Computed values

Q: What does B3LYP-D4/C-PCM with 12 explicit outer waters give for the uncharged aqueous species [Sb(H$_{3}$SiO$_{4}$)(OH)$_{2}$(H$_{2}$O)] (seesaw, singlet, ligand bound by 1 O, protonated at O ×3; ligand, in any protonation state: silicate)?
A: The avg. d(Sb–O_ligand) is 2.090 Å, the Sb–O(H) bond length (avg.) is 2.034 Å, the average Sb–O$_{w}$ bond distance is 2.597 Å, the count of donated hydrogen bonds to outer-sphere water is 5 and the number of H-bonds accepted from outer-shell waters is 6.